With HSE06, we obtain for Zn3BeSe4 [P-43m] a calculated least direct gap of 2.99 eV.